crystal & system & method & remark & reaction barrier measured from the adsorbed initial state [eV] & energy of the transition state with respect to the infinitely separated reactants [eV] & activation energy of the reverse reaction starting from the adsorbed products [eV] & overall E$_{a}$ (max. rise from any state to a later one, incl. desorption) [eV] \\
\hline
α-cristobalite SiO$_{2}$(101) slab terminated by 4.9 single Si–OH groups per nm² of surface & etch step (*O)HfF3 + HF(g) → *OH + HfF4(g) (HF breaking the last Hf-O back bond; once the site has reacted with 2 HF; Hf in place of the reacting Si atom; the site also has a dative bond to *OH), computational cell spanning 1.63 nm² in the surface plane & rev-vdW-DF2//r2SCAN+rVV10 & r2SCAN+rVV10 missed its lab check on barriers; the reference surface relaxed to a lower form & 0.59 & -0.10 & 0.55 & 1.37 \\